Computed values

- Cu2InBSe4 (I-42m, tetragonal): HSE06 theoretical band gap 0.81 eV
- Zn2OS (I-42d, tetragonal), (102) surface plane: r2SCAN surface energy σ 0.68 J/m²